{"compound": "Ni5As2", "space_group": "Ibam", "system": "(010) surface, 11.2 Å film", "method": "r²SCAN+rVV10", "workfunction [eV]": 4.68}